First-principles data

crystal  space group  system  theory  remark  result
α-aluminum oxide  -  silicon–chlorine defect pair (Si_Al–Cl_O), charge 0, atom: Al with 5 O at 1.80 to 2.08 Å and 1 Cl at 2.12 Å, 2.1 Å from the defect  DFT (r2SCAN)  -  Al Bader charge q (ground state) 2.49 e; change in Al Bader charge relative to the perfect crystal -0.02 e
MoC  P-6m2  interstitial Al  DFT (r2SCAN)  -  Al Bader charge 2.11 e; local magnetic moment on Al 0.0 Bohr magnetons; relaxation volume 14.4 Å^3; shortest aluminum-carbon distance 1.84 Å; shortest aluminum-molybdenum distance 2.32 Å
single interstitial Al atom in a-W2N  -  starting positions at the largest voids, after relaxation, mean over sites  DFT (r2SCAN)  a learned potential made the glass  net atomic charge of Al at its resting site from Bader analysis 2.10 e; Bader volume of Al at its equilibrium site 5.4 Å^3; μ(Al) at the equilibrium site 0.0 Bohr magnetons; relaxed NN distance around Al 1.92 Å
NiAl(110) (clean surface)  -  surface Al atom (bonded to 6 Ni and 3 Al, and to N of the adsorbate; 0.1 Å above the adsorbate-free surface's top heavy atom) beside intact adsorbed benzotriazole, coverage = 1.08/nm2  r2SCAN on r2SCAN+rVV10 geometries  -  ground-state q_Bader(Al) 1.76 e; Bader charge on core-ionised Al, counting the hole's positive charge 0.36 e
divanadium nitride (V2N)  P-31m, #162  aluminum substitutional on vanadium  DFT (r2SCAN)  -  Al Bader charge 1.69 e; local magnetic moment on Al 0.0 Bohr magnetons; relaxation volume 0.7 Å^3; shortest aluminum-nitrogen distance 2.01 Å
Ta5N6  P6_3/mcm, #193  Al_i diffusion  DFT (r2SCAN)  -  q_Bader(Al) at the transition state 2.53 e; μ(Al) at the transition state 0.0 Bohr magnetons; relaxation volume ΔV_rel at the transition state 7.1 Å^3; nearest aluminum-nitrogen distance at the transition state 1.97 Å
a-HfO2 between two Ti3AlC(001) contacts  -  Al atom (bonded to 7 Ti at 2.64 to 2.84 Å, 1 Al at 2.83 Å and 1 Hf at 3.12 Å; bonded to the added Al; in the electrode's outer plane) at Al on Ti's site (in the electrode's outer plane) in a stack  DFT (r2SCAN)  one small model of the interface; the stack's own moments are left out  q_Bader(Al) in the ground state -1.19 e
zirconium mononitride (ZrN)  Fm-3m, #225  Al_i diffusion  DFT (r2SCAN)  -  q_Bader(Al) at the transition state 1.80 e; μ(Al) at the transition state 0.0 Bohr magnetons; relaxation volume ΔV_rel at the transition state 21.1 Å^3; nearest aluminum-nitrogen distance at the transition state 1.82 Å; nearest aluminum-zirconium distance at the transition state 2.27 Å
aluminum arsenide (AlAs)  -  oxygen substitutional on arsenic, defect charge of -1  DFT (r2SCAN)  -  average net Bader charge of 2 aluminum atoms at a distance of 1.8 Å from the defect centre 2.12 e; Bader charge on a single Al atom at 2.0 Å from the defect centre 1.66 e; Bader charge on a single Al atom at 3.1 Å from the defect centre 1.26 e; mean Bader charge on the 2 As atoms in the lower-valued of 2 groups at 3.4 Å from the defect centre -2.00 e; net Bader charge of one arsenic atom located 3.4 Å from the center of the defect, for the higher-valued of 2 kinds of site there -1.88 e; average net Bader charge of 2 arsenic atoms at a distance of 3.7 Å from the defect centre -1.99 e
bare RuAl(110)  -  surface Al atom (bonded to 6 Ru and 3 Al, and to N and C of the adsorbate; 0.3 Å below the adsorbate-free surface's top heavy atom) beside intact adsorbed pyridine, coverage 1.00 per nm²  r2SCAN on r2SCAN+rVV10 geometries  -  ground-state q_Bader(Al) 2.08 e; Bader charge on core-ionised Al, counting the hole's positive charge 0.92 e
amorphous HfO2 between TiN(001) electrodes with 5.2 more O per nm²  -  added Al atom (bonded to 2 O at 1.77 to 1.81 Å and 2 N at 1.86 to 1.90 Å; 0.9 Å outside the electrode's outer plane) at Al on Ti's site (0.9 Å outside the electrode's outer plane) in a stack  DFT (r2SCAN)  one small model of the interface; the stack has a lower, rebuilt form; includes a wider rearrangement of the stack; atoms move off their sites  q_Bader(Al) in the ground state 2.54 e
Pt(111)/a-Al2O3/Pt(111)  -  Al atom (bonded to 3 O at 1.74 to 1.78 Å and 1 Pt at 2.45 Å; 2.1 Å into the amorphous Al2O3 from the electrode's outer plane) in a stack  DFT (r2SCAN)  one small model of the interface  q_Bader(Al) in the ground state 2.51 e; number of screening electrons drawn onto the core-hole atom in states within roughly 1 eV of the Fermi energy 0.02
bare AlN(10-10)  -  surface Al atom (bonded to 3 N, and to C of the adsorbate; level with the adsorbate-free surface's top heavy atom; one of 2 alike) beside intact adsorbed RuCp2, coverage 1.08 per nm²  r2SCAN on r2SCAN+rVV10 geometries  partly dissociated, with a bond stretched by over 18%  ground-state q_Bader(Al) 2.37 e; Bader charge on core-ionised Al, counting the hole's positive charge 2.49 e
adsorbate-free Mo (110) facet  -  Al atom (in C4H10Al; bonded to 2 C, and to 4 Mo of the surface) of reacted AlEt3 (split into C4H10Al (on Mo) and C2H5 (on Mo)), coverage = 0.89/nm2  r2SCAN on r2SCAN+rVV10 geometries  other products may be lower  ground-state q_Bader(Al) 1.57 e; Bader charge on core-ionised Al, counting the hole's positive charge 0.74 e; Bader electrons gained by the adsorbate upon core-hole creation (overestimates the charge transfer) 1.54
dimolybdenum nitride (Mo2N)  I4_1/amd, #141  Al_i diffusion  DFT (r2SCAN)  -  aluminum Bader net charge in the minimum-energy state 1.35 e; magnetic moment of Al in the lowest-energy state 0.0 Bohr magnetons; defect-induced volume change upon relaxation, lowest-energy state 18.3 Å^3; d_min(Al-Mo) in the lowest-energy configuration 2.28 Å; d_min(Al-N) in the lowest-energy configuration 2.64 Å
gaseous dichloro(methyl)aluminium (AlMeCl2)  -  Al atom (bonded to C and 2 Cl), isolated molecule  r2SCAN on r2SCAN+rVV10 geometries  -  ground-state q_Bader(Al) 2.29 e; Bader charge on core-ionised Al, counting the hole's positive charge 2.37 e